Sr26ScO27 (No. 225)
functional: r2SCAN
net spin moment: 0.0 μB/atom